Computed values

Calculations on the initial uptake of HfCl4 after the inhibitor iodoethane (100 Pa; a full layer wherever it stays) on clean tungsten (110) versus OH-terminated amorphous SiO2 (4.1 OH/nm²) (10 Pa precursor partial pressure) with transition-state theory on r2SCAN+rVV10 (no better than guessing on published processes) (remark: this method missed its lab check on sticking probabilities; first steps on ideal surfaces, not a film's selectivity; one patch of a glass that a learned potential made; the limits are for a further step that takes 1 s or no time; the slab has a lower form; this approach missed its lab check on selectivity; uptake on W(110) is rough) yield a lower bound on log10 of the ratio of uptake rates, W(110) to SiO2, at 150 °C of -17.5, a lower bound on log10 of the ratio of uptake rates, W(110) to SiO2, at 250 °C of -17.6, a lower bound on log10 of the ratio of uptake rates, W(110) to SiO2, at 350 °C of -17.6, an upper limit of log10 of the uptake rate on W(110) over that on SiO2 at 150 °C of -4.5, an upper limit of log10 of the uptake rate on W(110) over that on SiO2 at 250 °C of -4.5 and an upper limit of log10 of the uptake rate on W(110) over that on SiO2 at 350 °C of -4.4.